Computed values

| Formula | Space group | System | Theory | Result |
|---|---|---|---|---|
| half-Heusler TiPtSn | F4̄3m | 119Sn Mössbauer spectrum | r²SCAN | isomeric shift of Sn referred to CaSnO₃ or SnO₂ 1.45 mm/s; Sn Mössbauer ΔE_Q 0.00 mm/s |
| Ti3AuCN | P-3m1 | - | r²SCAN | elastic stiffness C11 367 GPa; elastic stiffness C12 114 GPa; elastic stiffness C13 124 GPa; elastic stiffness C33 354 GPa; elastic stiffness C44 76.4 GPa; elastic stiffness C14 -4.5 GPa |